DFT results

CoSi [Fm-3m]
functional: DFT-PBE
mean density of states in a window of roughly ±0.2 eV centred on EF: 0.715 states/eV per atom